Q: What does HSE06 on r2SCAN geometries give for an O atom (bonded to 2 In and 1 Ga; 3.66 Å from the defect) at an O vacancy holding two H (charge +2; as one H on metal and a hydroxyl; the missing O was bonded to 2 In and 1 Zn; nearest metals In at 2.1 Å, Zn at 2.1 Å, In at 2.2 Å, Ga at 2.9 Å and Zn at 3.4 Å) in amorphous phase of InGaZnO₄ (3 K/ps quench) (remark: such values missed their lab check; a learned potential made the glass)?
A: The C_Q(¹⁷O) is 5.62 MHz.

Q: What does r2SCAN+rVV10 give for the reaction Si-C + NH3 → Si-NH2 + H-C of one molecule with one Si-C bond in Si₃₂C₁₆O₄₈H₃₂ supercell representing OSG (SiCOH) with one CH₂ bridge per three oxygen bridges (at one 1.87 Å bond picked as typical, with the attacked Si bonded to 2 O and 2 C, and the leaving C to 2 H and 2 Si at angles of 108°, 108° and 120° to the bond, before the molecule comes) (remark: the glass is a bond-switching model)?
A: The Bader atomic charge Q of the attacked silicon centre is 3.03 e and the atoms-in-molecules (AIM) net charge of the leaving carbon is -1.44 e.

Task: estimate the RPBE//rev-vdW-DF2 result for the reaction 3 Mo(CO)6(g) + 2 SiH2I2(g) → Mo3Si(s) + SiI4(g) + 18 CO(g) + 2 H2(g) (remark: this method missed its lab check, putting depositions too far uphill).
Answer: electronic reaction energy ΔEr 12.53 eV, ΔG_rxn (200 °C, each gas at 1 bar) 0.92 eV, ΔG_rxn (300 °C, each gas at 1 bar) -1.28 eV and ΔG_rxn (400 °C, each gas at 1 bar) -3.45 eV

Task: estimate the RPBE//rev-vdW-DF2 result for BH₂N(C(CH₃)(NCH₃))(CH₃) adsorbed on the Co(0001) surface (remark: the same calculation in rev-vdW-DF2 missed its lab check).
Answer: binding energy to the surface (negative if bound) -0.54 eV and ΔE_form (ref. BH₃(g), NH₃(g), CH₄(g), H₂(g)) 3.51 eV

Q: What does harmonic transition-state theory on RPBE//rev-vdW-DF2 give for the conversion of adsorbed Mo(CH₃)F₄ and adsorbed hydrogen into adsorbed MoF₄ and adsorbed CH₄ on Mo(110) (remark: only an estimate, as no saddle converged)?
A: The 200 °C forward rate constant per site at unit coverages, log10(k/s⁻¹) is -1.0, the 300 °C forward rate constant per site at unit coverages, log10(k/s⁻¹) is 1.6, the 400 °C forward rate constant per site at unit coverages, log10(k/s⁻¹) is 3.4 and the log10 of the reverse reaction rate per site in s⁻¹ at unit coverages and 300 °C is -4.2.

Q: What does ωB97X-D3(BJ) give for the product complex of the gas-phase reaction Si(CH3)3(NHSi(CH3)3) + Si(OH)(OSiH3)3 → Si(OH)(CH3)3 + Si(CH3)3(NHSi(OSiH3)3) (singlet; second reactant: a molecular model of a lone silanol; surface modeled: silica)?
A: The r(Si–N) for the bond made in the reaction is 1.72 Å and the Mayer bond order of the Si–N bond formed in the reaction is 1.12.

Q: What does r2SCAN + transition-state theory with r2SCAN vibrations give for the surface vacancy V_Si on Nb/Si-terminated NbSi₂(11-20) (C40 phase) (ideal cut, lowest-energy termination) (remark: this method missed its lab check on pure metals' adatoms; its lowest form is Si vacancy plus Si on Nb's site plus Nb on Si's site; this ideal face wouldn't be stable in equilibrium)?
A: The log10 of the single-defect diffusivity in the [001] direction in cm² s⁻¹ at 300 °C is -17.5, the log10(δD_s / cm³ s⁻¹) at 100 °C along [001], stoichiometric crystal is -49.2, the log10(δD_s / cm³ s⁻¹) at 300 °C along [001], stoichiometric crystal is -34.8 and the log10(δD_s / cm³ s⁻¹) at 400 °C along [001], stoichiometric crystal is -30.8.

Q: What does r2SCAN + Boltzmann transport give for MnP-structure NiSi(001) (Si-terminated) with one O_ads per cell (cut with its top layer 0.59 Å above the next (Ni) layer, 103 Å² surface cell) (remark: this method missed its lab check on pure metals; the bare face reconstructs in this cell; includes a change of the whole surface's reconstruction)?
A: The diffuse scattering fraction 1 - p (0 for specular scattering) is 0.719, the ⟨Δρ·d⟩ per surface, average over current directions, thick film is 12.71 μΩ cm nm, the (ρ − ρ_bulk)·d per surface of a thick film, current parallel to [010] is 17.70 μΩ cm nm, the (ρ − ρ_bulk)·d per surface of a thick film, current parallel to [100] is 7.77 μΩ cm nm, the diffuse scattering cross-section per defect, σ_diff is 30.1 Å² and the ρt (defective) − ρt (clean), scaled to an areal defect density of 1 nm⁻² is 5.32 μΩ cm nm.

Task: estimate the HSE06-D3(BJ) on r2SCAN+rVV10 geometries result for one CO molecule on free-standing monolayer h-BN with a ten-atom hole (two fused rings) whose 8 rim atoms each carry one H (the relaxed defect's two sides differ, and one is called the upper) (remark: r2SCAN+rVV10 missed its lab check on the few such cases measured).
Answer: adsorption energy (in its physisorption well on the upper side, negative if bound) -0.148 eV

Q: What does r2SCAN meta-GGA give for the Oᵢ defect in hexagonal Ti₅Si₃ (P6₃/mcm) (most stable site, O next to 6 Ti, O taken from O2 gas) (remark: not checked against measurements)?
A: The solution energy E_sol excluding zero-point energy is -5.71 eV and the ZPE-corrected solution energy is -5.69 eV.

Q: What does HSE06 ΔSCF give for a Si atom (bonded to 2 O at 1.65 Å, 1 Si at 2.30 Å and 1 Ge at 2.39 Å; 0.6 Å into the amorphous SiO2 from the interface) in a stack of SiO₂/strained-Si₀.₅Ge₀.₅(001) (in-plane lattice constant of Si) (remark: atoms' shifts narrowly missed their lab check; one small model of the interface; the alloy is an ordered stand-in; the frozen core made Si's shifts 12% too large in test molecules; includes this model's interface dipole)?
A: The Si 2p binding energy shift relative to the average inside the Si₀.₅Ge₀.₅ layer is 1.78 eV.

Q: What does harmonic transition-state theory on optB88-vdW//rev-vdW-DF2 give for the reaction CH* → C* + H* on Mo/Si-terminated tetragonal MoSi2(110) (remark: the same calculation in rev-vdW-DF2 missed its lab check on barriers)?
A: The log10 kf(200 °C) in s⁻¹ is -3.0, the log10 kf(300 °C) in s⁻¹ is -0.1, the log10 kf(400 °C) in s⁻¹ is 1.9 and the log10 of the reverse reaction rate per site in s⁻¹ at unit coverages and 300 °C is 5.7.

Task: estimate the DD-r2SCAN result for a vacancy of O in alpha-quartz SiO2 (P3221) (net spin 1 μB at charge +1 and 0 μB at charge 0, in a metastable form at charge 0) (remark: one charge is never the lowest (negative U); such barriers missed their lab check, and real ones can be far lower).
Answer: height of the crossing point above the initial-state minimum in the configuration coordinate diagram, electron capture at q = +1 0.85 eV and Marcus activation energy for electron capture by the defect in charge state +1 0.67 eV

Q: What does optB88-vdW//r2SCAN+rVV10 give for the reaction MoF6 → MoF5* + F* at a full inhibitor layer of acetylacetone (enol) (bound by Hacac → C5H7O2* + ½ H2; 3.4 per nm²), less one molecule per cell, on clean TiN(100) surface (1.78 nm² cell) (remark: not checked against measurements; other bonds change too)?
A: The energy change of reaction from isolated reactants to adsorbed products is -3.94 eV.

Task: estimate the r2SCAN+rVV10 result for the Tiᵢ defect in monoclinic As₂Se₃ (C2/m) (remark: the spin is unsure; a lower state may be missing; the guest may have taken a host atom's site; this charge state isn't settled).
Answer: μ_Ti in the PAW sphere at defect charge state q = +3 0.64 Bohr magnetons

Q: What does optB88-vdW//rev-vdW-DF2 give for SiH-covered Rh(111) (1.01 nm² cell) (remark: the surface itself rearranges)?
A: The E_f per adsorbate at 11.9 nm⁻² (average, referenced to SiH₄(g) and H₂(g)) is -1.35 eV.